First-principles data

1. cubic NbOsAs (F-43m, #216): MACE-MPA-0 (machine-learned potential) formation energy -0.18 eV/atom